SrIrO3 [C2/c] by DFT (r2SCAN) → states at Fermi level with spin-orbit coupling 0.37 per eV per atom
CrSnS2 [P21/m] by r2SCAN+rVV10 → states at Fermi level with spin-orbit coupling 0.22 per eV per atom